Q: What does r2SCAN give for Li at the Σ3 (111)[1-10] symmetric tilt grain boundary in bcc Mo (most stable interstitial site, one solute atom per 0.69 nm²) (remark: this method missed its lab check)?
A: The segregation energy ΔE$_{seg}$ from a bulk Mo substitutional site (negative if bound) is -0.58 eV.